First-principles data

r2SCAN+rVV10 gives KFeO(TeO3) in P3 a density of 4.59 g/cm³, an energy above competing phases of 126 meV/atom and a cohesive energy of 4.30 eV/atom. r²SCAN gives NaCrTe2 in P-3m1, #164 a density of 5.20 g/cm³ and a cohesive energy of 3.04 eV/atom. r²SCAN predicts that La(BrO)(CO3) in Amm2, #38 has a density of 4.15 g/cm³, an energy above competing phases of 172 meV/atom and a cohesive energy of 5.40 eV/atom. r²SCAN predicts that Hf3Zr2RuSn3 in P63/mcm, #193 has a density of 10.22 g/cm³, a cohesive energy of 5.69 eV/atom and a states at Fermi level of 0.659 per eV per atom. r²SCAN predicts that LiFe3O5 in P21 has a density of 3.64 g/cm³ and a cohesive energy of 5.03 eV/atom. As measured, RbMgCl3 (6H, P63/mmc) has a density of 2.77 g/cm³ (single crystal). r2SCAN+rVV10 gives RbMgCl3 in P63/mmc, #194 a density of 2.85 g/cm³, an energy above competing phases of -10 meV/atom and a cohesive energy of 3.62 eV/atom. r2SCAN+U predicts that CrV7O8 in C2/m has a density of 5.44 g/cm³. In experiments on OsSi2 (Cmce), the density is 9.66 g/cm³ (orthorhombic, X-ray density, X-ray diffraction). r²SCAN gives OsSi2 in Cmce, #64 a density of 9.66 g/cm³, an energy above competing phases of -105 meV/atom and a cohesive energy of 6.30 eV/atom. r²SCAN predicts that BaCoO2 in P3121 has a density of 5.72 g/cm³, an energy above competing phases of 13 meV/atom and a cohesive energy of 5.12 eV/atom. r2SCAN+rVV10 gives LaBiOSe2 in P-3m1, #164 a density of 6.90 g/cm³, an energy above competing phases of 20 meV/atom and a cohesive energy of 4.93 eV/atom. r²SCAN predicts that CsTl2TaS4 in P-421c, #114 has a density of 5.59 g/cm³, an energy above competing phases of 3 meV/atom and a cohesive energy of 4.14 eV/atom. r²SCAN predicts that KRu2P2 in I4/mmm, #139 has a density of 4.98 g/cm³, an energy above competing phases of -82 meV/atom, a cohesive energy of 4.78 eV/atom and a states at Fermi level of 0.43 per eV per atom. r2SCAN+U gives Cs4Ni3FeO8 in Cm, #8 a density of 4.84 g/cm³ and an energy above competing phases of 42 meV/atom. r2SCAN+U gives Ba2NiRhO6 in P63mc a density of 6.56 g/cm³. r2SCAN+U gives CoVO4 in Imma (no spin) a density of 4.66 g/cm³. r²SCAN predicts that Li3CrO4 in Pmn21, #31 has a density of 2.74 g/cm³, an energy above competing phases of -44 meV/atom and a cohesive energy of 4.65 eV/atom. r²SCAN gives Na6MgSi8 in Pa-3, #205 a density of 1.64 g/cm³, an energy above competing phases of 76 meV/atom and a cohesive energy of 3.03 eV/atom. r²SCAN gives SrCaCu in Cmcm a density of 3.12 g/cm³, a cohesive energy of 2.65 eV/atom and a states at Fermi level of 0.75 per eV per atom. PBE gives Os4Pt5Pb in Cmmm, #65 a density of 20.24 g/cm³, a cohesive energy of 6.38 eV/atom and a states at Fermi level of 0.67 per eV per atom. When FeS (phase not stated) is measured, the cohesive energy is 792 kJ/mol (heats of formation). When FeS (troilite, P-62c) is measured, the density is 4.84 g/cm³. r²SCAN gives FeS in I-4m2 a density of 3.87 g/cm³, an energy above competing phases of 52 meV/atom and a cohesive energy of 4.31 eV/atom. r2SCAN+rVV10 gives Li2CoF4 in Cmmm, #65 a density of 3.48 g/cm³, an energy above competing phases of 85 meV/atom and a cohesive energy of 4.40 eV/atom. r2SCAN+U predicts that cubic double perovskite Sr2MnTeO6 has a density of 5.78 g/cm³ and an energy above competing phases of 15 meV/atom. r2SCAN+rVV10 predicts that Sc2SeS2 in Immm, #71 has a density of 3.44 g/cm³ and a cohesive energy of 5.58 eV/atom. PBEsol predicts that La6Ru3I2 in P-3m1, #164 has a density of 7.01 g/cm³ and a states at Fermi level of 0.54 per eV per atom.